Calculated properties

Compound	Symmetry	System	Functional	(ρλ)_c [10⁻¹⁶ Ω m²]
CaCu5	No. 191	constrained to the CaPd5 lattice	DFT (PBEsol)	7.214
Mg2Ni3P	No. 166	-	DFT (PBEsol)	5.972
Be	No. 194	-	PBE+D3	25.27
Ti2VCN2	I4mm	on the lattice of Ti2HfCN2	DFT (PBEsol)	26.14